First-principles data

## diamond cubic Si (Fd-3m), Au on Si's site next to Bi on Si's site, in its lowest form at each charge
DFT (r2SCAN) results
remark: the spin is unsure
lowest diagonal component of the elastic dipole tensor in its principal axes, for charge state +1 and a Fermi level at the valence band edge (positive if it swells the crystal): 4.6 eV
elastic dipole tensor, middle principal component, q = +1, EF at VBM, positive if the defect expands the lattice: 12.5 eV
largest principal elastic dipole component, q = +1, Fermi level referenced to and set at the VBM (positive sign for lattice dilation): 17.6 eV

## indium(III) phosphide (InP), pair made of a vacant P site and H in an interstitial position, charge +1, spin 1/2, about Cs symmetry, nucleus: P with 4 In at 2.56 Å, 6.54 Å from the atom with the most spin
r²SCAN on HSE06 geometries results
remark: this charge is never the stable one
N↑ − N↓ in the atom's Voronoi cell: 0.014 electrons

## diamond-cubic Ge (Fd-3m), Cd on Ge's site, at the measured lattice, charge -1, spin 1/2, about Cs symmetry, nucleus: Ge with 3 Ge at 2.41 to 2.45 Å and 1 Cd at 2.52 Å, 4.12 Å from the atom with the most spin, mean of 2 alike
PBEsol on HSE06 geometries results
remark: probably depends on the cell's size; sensitive to the k-mesh; the isotropic part lacks core polarization
isotropic component of the germanium-73 hyperfine tensor: -4.01 MHz
⁷³Ge anisotropic hf coupling A_aniso (A∥ = A_iso + 2A_aniso): -1.74 MHz

## adsorbate-free monoclinic ZrO2(-111) surface, ordered monolayer of the phosphonic acid C6H6F9O3P (R-PO(OH)2 → RPO3H* + H*, R = 1H,1H,2H,2H-perfluorohexyl, H* on a surface anion), 3.38 molecules per square nanometre, with 3 in the computational cell
BEEF-vdW on rev-vdW-DF2 geometries results
remark: this kind of calculation missed its lab check; such changes were mostly too negative
coating-induced work function change Δφ from the vacuum level shift under flat-band conditions: 0.58 eV

## gallium(III) nitride (GaN), pair made of substitutional Mn on the Ga site and substitutional O on the N site, charge +1, spin 2, about Cs symmetry, nucleus: Ga with 4 N at 1.94 to 1.97 Å, 3.18 Å from the atom with the most spin, mean of 2 alike
r²SCAN on HSE06 geometries results
nuclear quadrupole coupling constant (NQCC) of gallium-69: 7.75 MHz
N↑ − N↓ in the atom's Voronoi cell: 0.011 electrons

## HCHO on N(CH3)2-precovered Mo(110) (4.5 N(CH3)2/nm²), periodic surface cell of 1.12 square nanometres
r²SCAN+rVV10//rev-vdW-DF2 results
remark: the same calculation in rev-vdW-DF2 missed its lab check on clean surfaces; the layer rearranges into a higher form than its reference, and a lower one may exist
surface binding energy of the adsorbate, Eb (negative if bound): -2.14 eV
coverage-induced change in adsorption energy from the clean surface (positive if weaker): 0.54 eV

## Au monomer at an A step (square microfacet) on Ti(0001)
transition-state theory on r²SCAN+rVV10 with PBEsol's prefactor results
remark: this method missed its lab check on barriers
rate constant k(25 °C) per path for hops along the step's lower edge: 2e+07 s⁻¹
rate constant k(100 °C) per path for hops along the step's lower edge: 1.9e+08 s⁻¹
rate constant k(250 °C) per path for hops along the step's lower edge: 2.6e+09 s⁻¹
rate constant k(400 °C) per path for hops along the step's lower edge: 1.1e+10 s⁻¹

## hydroxylated hexagonal La2O3(0001) surface with 10.0 OH/nm², reaction O-H* + SiH3(NiPr2) → O-SiH3* + HNiPr2 (first ligand exchange), 1.20 nm² simulation cell
rev-vdW-DF2//r²SCAN+rVV10 results
remark: r2SCAN+rVV10 missed its lab check on barriers; a higher saddle may lie on the way
energy barrier measured from the adsorbed state: 0.23 eV
ETS relative to separated reactants: -0.45 eV
reverse reaction barrier relative to the adsorbed product state: 0.88 eV
overall energy barrier including desorption (largest rise from any state to a later one): 0.32 eV

## c-boron nitride, substitutional Ni on the B site, charge -1, spin 1, about Cs symmetry, nucleus: N with 3 B at 1.50 to 1.51 Å and 1 Ni at 1.82 Å, 1.82 Å from the atom with the most spin, mean of 2 alike
hybrid DFT (HSE06) results
¹⁴N A-tensor eigenvalue of smallest magnitude: 2.28 MHz
intermediate-magnitude principal value of the ¹⁴N hyperfine tensor: 2.96 MHz
A(¹⁴N) principal value (largest in magnitude): 12.1 MHz
core spin-polarisation contribution to the ¹⁴N Fermi contact term: -2.83 MHz

## LiF(100), ligand transfer F* + SnCl4 → Cl* + SnFCl3, which hands Cl to a top Li atom (originally bonded to 5 F), in-plane supercell area: 1.18 nm2
r²SCAN+rVV10 results
equilibrium length of the newly formed Cl-Li bond in the optimized product structure: 2.37 Å

## In-P hydrolysis step in acidic wet etching of InP (modeled by the In(OH)2(H2O)-PH2 cluster) with aqueous H3O⁺, 1 extra explicit H2O, etchant concentration 1 mol/L, hydrolytic mechanism
ωB97M-V/SMD//B3LYP-D4 results
remark: this method missed its lab check; includes the metal's uptake of water; the metal may hold too few waters; with so few waters the separated reactants lie too high, so the etchant seems too reactive
relative Gibbs energy of the pre-reactive complex (25 °C, separated reactants as zero): -60.3 kJ/mol
ΔG_TS1 relative to infinitely separated reactants (transfer of 2 H), 25 °C: 51.3 kJ/mol
G_INT − ΣG(isolated reactants) at 25 °C for the intact-bond intermediate with nothing new on the metal apart from water: -24.0 kJ/mol
free energy of the second transition state (In–P bond breaking) relative to the isolated reactants at 25 °C: -7.8 kJ/mol
ΔG of the product complex vs. separated reactants (25 °C): -9.2 kJ/mol

## Si-terminated bare CoSi2(111) surface (outermost trilayer Si-Co-Si), C atom (bonded to 3 H and N; C-N 1.44 Å) of intact adsorbed Al(NMe2)3, coverage = 0.91/nm2
RPBE ΔSCF on r²SCAN+rVV10 geometries results
remark: its lab check passed, but had no case like this; the hole is probably overscreened in this small cell
C 1s BE (vs. EF, one-point calibration to experiment): 285.19 eV

## monoclinic HfO2(010) between TiN(001) electrodes with 3.7 more O per nm², Ti atom (bonded to 2 N at 1.86 Å and 2 O at 1.87 Å; 1.8 Å from the defect's centre; 0.9 Å outside the electrode's outer plane) at a Ti vacancy (in the electrode's outer plane) in a stack
r²SCAN ΔSCF results
remark: atoms' shifts narrowly missed their lab check; one small model of the interface; includes a wider rearrangement of the stack; atoms move off their sites
Fermi-level-referenced Ti 2p3/2 binding energy (calibrated with one measured line): 456.01 eV
Ti 2p XPS chemical shift from the mean line of the electrode interior in the defect-free stack: 1.04 eV

## C diffusion along the symmetrical [1-10] tilt boundary (Σ = 3, (111) boundary plane) in body-centred cubic W
RPBE results
remark: the same calculation in r2SCAN missed its lab check
relative stability of substitutional C (energy above the lowest-energy C state there): 1.89 eV
interstitial C energy relative to the most stable C site there: 0.00 eV

## non-crystalline In–Ga–Zn oxide with [In]:[Ga]:[Zn] = 4:2:3, O atom (bonded to 2 In and 2 Zn; 3.15 Å from the defect) at an O vacancy holding one H (charge -1; as H on metal; the missing O was bonded to 3 In and 1 Zn; nearest metals In at 2.0 Å, In at 2.0 Å, Zn at 2.3 Å, In at 2.7 Å and Zn at 3.2 Å)
LAK on r²SCAN geometries results
remark: such values missed their lab check; a learned potential made the glass; it may ionize in a larger cell; metals trap two of the electrons, and in HSE06 such forms are almost never as stable as charge +1
¹⁷O C_Q: 2.07 MHz

## the reaction CH3CH2OH* → CH2CH2OH* + H* on Rh(111) precovered with 1.9 acac per nm², 1.57 nm² cell, acac: acetylacetonate
harmonic transition-state theory on RPBE//rev-vdW-DF2 results
remark: the reactant is unbound in this method, so this means little
log10(k1/s⁻¹), forward step, T = 200 °C: 1.2
log10(k1/s⁻¹), forward step, T = 300 °C: 3.0
log10(k1/s⁻¹), forward step, T = 400 °C: 4.3